{"formula": "zinc-blende GeSi", "sg": "F-43m", "case": "Mg interstitial defect (Mg_i)", "xc": "r2SCAN meta-GGA", "shortest Mg–Si bond length, q = +2 [Å]": 2.52}